DFT results

With DFT-PBEsol, we obtain for thortveitite-type indium disilicate (uniaxial [001] strain of -1%) a longest Si–neighbour distance in the first coordination sphere of 1.644 angstrom and an avg. transverse strain εT of 0.353 %.
With DFT-r2SCAN, we obtain for ordered Si2.5Sn1.5C [Cm, monoclinic] (5 GPa) a longest Si–neighbour distance in the first coordination sphere of 2.717 angstrom and a relative change in volume ΔV/V0 of -5.152 %.
With DFT-r2SCAN, we obtain for coesite (silica) (under biaxial strain of +1% in the (100) plane) a longest Si–neighbour distance in the first coordination sphere of 1.628 angstrom and an out-of-plane strain normal to (100) of -0.478 %.
Calculations on ordered Ge0.375Sn0.375Si0.25 [Cm, monoclinic] (under biaxial strain of +1% in the (001) plane) with DFT-HSE06 yield a longest Si–neighbour distance in the first coordination sphere of 2.635 angstrom and an out-of-plane strain normal to (001) of -0.782 %.
With DFT-r2SCAN, we obtain for Ru3Al2Si [Cmmm, orthorhombic] (under biaxial strain of +4.5% in the (100) plane) a longest Si–neighbour distance in the first coordination sphere of 2.592 angstrom and an out-of-plane strain normal to (100) of -3.184 %.
Calculations on ordered Ge1.5Si0.5C [Imm2, orthorhombic] (5 GPa) with DFT-r2SCAN yield a longest Si–neighbour distance in the first coordination sphere of 2.307 angstrom and a relative change in volume ΔV/V0 of -4.145 %.
With DFT-r2SCAN, we obtain for ordered CoSi0.5Ge0.5 [Cm, monoclinic] (uniaxial [001] strain of -1.6%) a longest Si–neighbour distance in the first coordination sphere of 2.843 angstrom and an avg. transverse strain εT of 0.504 %.
Calculations on open-framework Si (Si24) [Cmcm] with DFT-HSE06 yield a longest Si–neighbour distance in the first coordination sphere of 2.372 angstrom.
With DFT-HSE06, we obtain for ordered Ag2Sn0.5Si0.5STe2 [Cm, monoclinic] (uniaxial [010] strain of +1.2%) a longest Si–neighbour distance in the first coordination sphere of 2.484 angstrom and an avg. transverse strain εT of -0.416 %.
Calculations on HfSi4C4Sn [Cm, monoclinic] (under biaxial strain of +3% in the (001) plane) with DFT-r2SCAN yield a longest Si–neighbour distance in the first coordination sphere of 1.963 angstrom and an out-of-plane strain normal to (001) of -2.424 %.
Calculations on orthorhombic inverse perovskite Ca3SiO [Pnma, orthorhombic] (uniaxial [100] strain of -1.5%) with DFT-HSE06 yield a longest Si–neighbour distance in the first coordination sphere of 3.596 angstrom and an avg. transverse strain εT of 0.253 %.
Calculations on PbSiGe2 [Pmm2, orthorhombic] (under biaxial strain of +1.5% in the (001) plane) with DFT-r2SCAN yield a longest Si–neighbour distance in the first coordination sphere of 2.660 angstrom and an out-of-plane strain normal to (001) of -1.221 %.
With DFT-PBEsol, we obtain for ordered FeCo2Si1.5Ge0.5 [Pmm2, orthorhombic] (uniaxial [001] strain of -2%) a longest Si–neighbour distance in the first coordination sphere of 2.550 angstrom and an avg. transverse strain εT of 0.521 %.
Calculations on ordered Ge0.75Si0.25 [C2/m, monoclinic] (uniaxial [100] strain of +0.5%) with DFT-r2SCAN yield a longest Si–neighbour distance in the first coordination sphere of 2.422 angstrom.
Calculations on Ag2SiSeTe2 [Cmc2_1, orthorhombic] (under biaxial strain of +1.6% in the (100) plane) with DFT-r2SCAN yield a longest Si–neighbour distance in the first coordination sphere of 2.484 angstrom and an out-of-plane strain normal to (100) of -1.882 %.
Calculations on wadsleyite (magnesium orthosilicate) (under biaxial strain of +1.2% in the (001) plane) with DFT-r2SCAN yield a longest Si–neighbour distance in the first coordination sphere of 1.712 angstrom and an out-of-plane strain normal to (001) of -0.865 %.
With DFT-HSE06, we obtain for CuAg3Hg2Si2S8 [P1, triclinic] (1.5 GPa) a longest Si–neighbour distance in the first coordination sphere of 2.143 angstrom and a relative change in volume ΔV/V0 of -2.297 %.
Calculations on TiNi2Si6 [Immm] (+1% biaxial strain in the (010) plane) with DFT-r2SCAN yield a longest Si–neighbour distance in the first coordination sphere of 2.817 angstrom and an out-of-plane strain normal to (010) of -0.921 %.
With DFT-r2SCAN, we obtain for β-zirconium monosilicide [Cmcm, orthorhombic] (uniaxial [100] strain of +2.25%) a longest Si–neighbour distance in the first coordination sphere of 2.939 angstrom and an avg. transverse strain εT of -0.588 %.
With HSE06+D3, we obtain for GeCl3F3Si [C2/m] (at 1 GPa) a longest Si–neighbour distance in the first coordination sphere of 2.006 angstrom and a relative change in volume ΔV/V0 of -11.12 %.
Calculations on orthorhombic iron disilicide with DFT-HSE06 yield a longest Si–neighbour distance in the first coordination sphere of 2.562 angstrom.
With DFT-r2SCAN, we obtain for VNiSi [Pnma, orthorhombic] (under biaxial strain of -3% in the (010) plane) a longest Si–neighbour distance in the first coordination sphere of 2.556 angstrom and an out-of-plane strain normal to (010) of 3.732 %.
With DFT-r2SCAN, we obtain for GeSiC [Ima2] (at 6 GPa) a longest Si–neighbour distance in the first coordination sphere of 1.901 angstrom and a relative change in volume ΔV/V0 of -5.040 %.
With DFT-r2SCAN, we obtain for TaTi3C2Si2 [Pmm2, orthorhombic] (3 GPa) a longest Si–neighbour distance in the first coordination sphere of 3.048 angstrom and a relative change in volume ΔV/V0 of -1.763 %.
Calculations on Ag2ZnSiO4 [Pc, monoclinic] (under biaxial strain of +0.8% in the (001) plane) with DFT-r2SCAN yield a longest Si–neighbour distance in the first coordination sphere of 1.645 angstrom and an out-of-plane strain normal to (001) of -0.976 %.
Calculations on Sc2MnCuSi4 [Amm2, orthorhombic] with DFT-r2SCAN yield a longest Si–neighbour distance in the first coordination sphere of 3.057 angstrom.
With DFT-r2SCAN, we obtain for TiIrSi [Pnma] (at 15 GPa) a longest Si–neighbour distance in the first coordination sphere of 2.666 angstrom and a relative change in volume ΔV/V0 of -5.703 %.
With DFT-r2SCAN, we obtain for W3MoSi8 [Cmmm] (+1.2% biaxial strain in the (010) plane) a longest Si–neighbour distance in the first coordination sphere of 2.654 angstrom and an out-of-plane strain normal to (010) of -0.382 %.
With DFT-r2SCAN, we obtain for wurtzite-stannite MgCu2SiSe4 (under biaxial strain of +4.5% in the (010) plane) a longest Si–neighbour distance in the first coordination sphere of 2.346 angstrom and an out-of-plane strain normal to (010) of -3.744 %.
With DFT-r2SCAN, we obtain for ordered Ge0.875Si0.125 [Cm, monoclinic] (uniaxial [100] strain of +2.25%) a longest Si–neighbour distance in the first coordination sphere of 2.436 angstrom and an avg. transverse strain εT of -0.340 %.
Calculations on HfZr2NiSi4 [Pm, monoclinic] (under biaxial strain of -0.75% in the (010) plane) with DFT-r2SCAN yield a longest Si–neighbour distance in the first coordination sphere of 3.231 angstrom and an out-of-plane strain normal to (010) of 0.676 %.
With DFT-r2SCAN, we obtain for MgSiO3 (magnesium metasilicate) [P2_1/c, monoclinic] (under biaxial strain of +2% in the (100) plane) a longest Si–neighbour distance in the first coordination sphere of 1.675 angstrom and an out-of-plane strain normal to (100) of -0.943 %.